Computed values

formula, space group, theory, calculated smallest direct gap [eV]
orthorhombic rubidium aluminate, Pna21, HSE06@PBE, 5.367